Simulation summary

Task: estimate the r2SCANh result for rhombohedral BaTiO<sub>3</sub>.
Answer: static ε<sub>r</sub> 37
When it is measured, the static permittivity is 500 (trigonal perovskite, 173 to 203 K, approximate, below 100 MHz).

Task: estimate the r2SCAN+rVV10 result for the (210) surface of CaTe2 (space group Pa-3).
Answer: specific surface energy 0.6 J m⁻²